{"compound": "cubic yttrium(III) oxide", "system": "substitutional silicon impurity at the yttrium site next to interstitial hydrogen, charge 0, on the Y site with 6 O at 2.28 Å, atom: O with 1 Si at 1.68 Å and 3 Y at 2.40 to 2.55 Å, 1.7 Å from the defect", "method": "r2SCAN ΔSCF", "remark": "such values missed their lab check", "O 1s BE shift vs. pristine crystal [eV]": 1.36, "initial-state contribution to the O 1s core-level shift relative to the perfect crystal [eV]": 0.96, "final-state term of the O 1s CLS (referenced to the defect-free bulk) [eV]": 0.40}